DFT results

- extra carbon atom in an interstitial position near the SiO₂/SiC(11-20) boundary (4H polytype), a-SiO₂, distance to interface 2 = 2.5 Å, q = +2: bonds to 2 O + 1 Si, q = -2: bonds to 2 O + 1 Si: HSE06 (remark: one site in one model; includes a wider rearrangement of the stack; the defect moves or rebonds away from this site; this method missed its lab check) (+1/0) charge transition level above the VBM of 4H-SiC 0.89 eV, +1/0 transition level below the CBM of 4H-SiC 2.24 eV, (+1/0) charge transition level above the a-SiO₂ VBM 3.05 eV, E_CBM(a-SiO₂) − ε(+1/0) 4.42 eV